| Compound | Symmetry | System | Theory | Remark | Result |
|---|---|---|---|---|---|
| orthorhombic TiHfSr2O6 | No. 38 | +3% isotropic strain within the (100) plane | MACE-MPA-0 (machine-learned potential) | - | E(ε) − E(0) 15.71 meV atom⁻¹; average in-plane stress (σxx + σyy)/2 (tensile > 0) 5.653 GPa |
| baddeleyite (zirconium(IV) oxide) | - | -1.5% isotropic strain within the (010) plane | DFT-PBE | - | E(ε) − E(0) 4.458 meV atom⁻¹; average in-plane stress (σxx + σyy)/2 (tensile > 0) -3.620 GPa |
| tetragonal Zn4GeSiO8 | No. 82 | applied [001]–[100] shear of +2.4% | DFT-PBEsol | - | E(ε) − E(0) 1.291 meV atom⁻¹; shear stress σs 1.468 GPa |
| monoclinic In4Sb3I3 | No. 10 | -2.25% isotropic strain within the (001) plane | optB86b-vdW | doubtful: it includes the strain energy of another functional's geometry | E(ε) − E(0) 8.793 meV atom⁻¹ |
| orthorhombic HgCd4Se2Te3 | No. 44 | +0.5% isotropic strain within the (100) plane | DFT (r2SCAN) | - | E(ε) − E(0) 0.339 meV atom⁻¹; average in-plane stress (σxx + σyy)/2 (tensile > 0) 0.344 GPa |
| orthorhombic strontium magnesium tetrafluoride | No. 36 | +1% isotropic strain within the (001) plane | DFT-PBE | - | E(ε) − E(0) 0.575 meV atom⁻¹; average in-plane stress (σxx + σyy)/2 (tensile > 0) 0.989 GPa |
| Si2CN4 | Aea2 | -1% biaxial strain in the (001) plane | PET-OMAD-S (machine-learned potential) | - | E(ε) − E(0) 2.966 meV atom⁻¹; average in-plane stress (σxx + σyy)/2 (tensile > 0) -3.410 GPa |
| rhombohedral GaAlIn2O6 | No. 146 | ε_biax = +2.4% in the (0001) plane, all other strains zero | PET-OMAD-S+D3(BJ) (machine-learned potential) | - | E(ε) − E(0) 18.69 meV atom⁻¹; average in-plane stress (σxx + σyy)/2 (tensile > 0) 11.04 GPa |
| cubic BST 50/50 | No. 225 | +0.75% isotropic strain within the (001) plane | DFT (r2SCAN) | - | E(ε) − E(0) 1.390 meV atom⁻¹; average in-plane stress (σxx + σyy)/2 (tensile > 0) 2.661 GPa |
| VTiCN | R3m | -1.2% uniaxial strain along [0001] | PET-OMAD-S (machine-learned potential) | - | E(ε) − E(0) 1.645 meV atom⁻¹; axial stress under uniaxial loading (tensile positive) -4.743 GPa |
| monoclinic Mo2SSe2Te | No. 6 | uniaxial strain ∥ [010]: -3% | rev-vdW-DF2 | - | E(ε) − E(0) 10.55 meV atom⁻¹; axial stress under uniaxial loading (tensile positive) -5.434 GPa |
| orthorhombic AgW2 | No. 69 | uniaxial strain ∥ [100]: -1.5% | EAM (force field) | - | E(ε) − E(0) 2.992 meV atom⁻¹; axial stress under uniaxial loading (tensile positive) -3.741 GPa |